r²SCAN on r²SCAN+rVV10 geometries run on Pca2_1 HfO2 (001) slab in vacuum (6 cation layers), polar axis c, 1×2 cell, with 2 × (OH⁻ added on the positive face and H⁺ added on the negative face), doped with 1 Ta for Hf and 1 N for O per 52 Å² cell, dopants in the outermost cation layer at the polarization's positive face (remark: not checked against measurements; includes a lasting rearrangement of the host) finished: solution energy (taking up monoclinic TaON and giving off monoclinic HfO2) = -0.763 eV per Ta